Simulation summary

* wurtzite AlN with La on 8.33% of the cation sites, (0001) film at +3% biaxial strain, one quasi-random Al44La4N48 cell, single domain: r²SCAN (remark: not checked against measurements) piezoelectric stress constant e33 2.11 C/m2, piezoelectric stress constant e31 -0.40 C/m2, piezoelectric stress constant e15 -0.20 C/m2, piezoelectric modulus e31,f of a laterally clamped film -1.19 C/m2
* wurtzite GaN with Mg on 8.33% of the cation sites and Sn on 8.33% of the cation sites, stress-free, one quasi-random Ga40Mg4Sn4N48 cell, single domain: r2SCAN+rVV10 (remark: not checked against measurements) piezoelectric stress constant e33 0.98 C/m2, piezoelectric stress constant e31 -0.49 C/m2, piezoelectric stress constant e15 -0.34 C/m2, piezoelectric modulus e31,f of a laterally clamped film -0.76 C/m2
* polar orthorhombic (Pca21) ZrO2 with Er on 6.25% of the cation sites and compensating vacancies on 1.56% of the O sites, (001) film at +2% biaxial strain, one quasi-random Zr30Er2O63 cell, single domain, axis 1 the long one and 3 along the polarization as counted from fluorite: LDA (remark: not checked against measurements) piezoelectric stress constant e33 -2.12 C/m2, piezoelectric stress constant e31 -1.81 C/m2, piezoelectric stress constant e32 -1.74 C/m2, piezoelectric stress constant e15 -0.35 C/m2, piezoelectric stress constant e24 0.61 C/m2
* Gd-substituted wurtzite GaN (16.7% cation-site substitution), (0001) film, +3% epitaxial strain, one Ga₄₀Gd₈N₄₈ SQS supercell, single-domain state: PBEsol (remark: not checked against measurements) piezoelectric stress constant e33 1.77 C/m2, piezoelectric stress constant e31 -0.33 C/m2, piezoelectric stress constant e15 -0.15 C/m2, piezoelectric modulus e31,f of a laterally clamped film -1.03 C/m2